niobium cobalt telluride (NbCoTe₂), atomically thin sheet; PBEsol; lowest zone-center optical phonon frequency (negative if imaginary): 39.41 cm^-1
NbV3O8 [Cmmm], +2.25% shear strain between [001] and [100]; PET-OMat-S (machine-learned potential); strain-induced change in total energy: 1.632 meV/atom; shear component of the stress tensor: 2.147 GPa
tetragonal ordered Ta₀.₅Nb₀.₅C [P4/mmm, No. 123]; RPBE; single-crystal elastic constant C13: 147.3 GPa; single-crystal elastic constant C33: 631.1 GPa; single-crystal elastic constant C44: 166.2 GPa; Poisson's ratio (Voigt–Reuss–Hill average): 0.237; speed of sound (longitudinal, polycrystalline): 7.227 km/s; S-wave velocity of the polycrystalline material: 4.240 km/s
MoSSe [P-6m2], +1% uniaxial strain along [0001]; r2SCAN+rVV10; computed direct gap E_g,dir: 0.996 eV